Computed values

crystal & system & theory & remark & result \\
\hline
ferroelectric orthorhombic hafnium(IV) oxide & Zr-on-Hf substitution neighboring a Sc-on-Hf substitution, charge 0, spin 1/2, about C1 symmetry, nucleus: Hf with 7 O at 2.03 to 2.24 Å, 2.24 Å from the atom with the most spin & DD-PBE0 on HSE06 geometries & the electron may be partly the host's own; the isotropic part lacks core polarization & isotropic hyperfine coupling constant of ¹⁷⁷Hf -15.1 MHz; dipolar ¹⁷⁷Hf hyperfine coupling constant T (A∥ = a_iso + 2T) 0.30 MHz \\
a-InGaZnO (In:Ga:Zn = 2:1:3) & O atom (neighbours Ga at 1.95 Å (which has 5 O), Zn at 2.11 Å (3 O), In at 2.34 Å (5 O), In at 2.36 Å (6 O), In at 2.46 Å (5 O); 2.1 Å from the defect) at an O vacancy (charge 0; the missing O was bonded to 2 In and 1 Zn; nearest metals Zn at 1.3 Å, In at 2.1 Å, In at 2.2 Å, Ga at 2.9 Å and Ga at 3.0 Å) & r2SCAN with half a core hole & such values missed their lab check; a learned potential made the glass & O K-edge XANES onset shift (same atom, with defect minus without) -0.43 eV; O K-edge XANES centroid shift (same atom, with defect minus without) -0.53 eV \\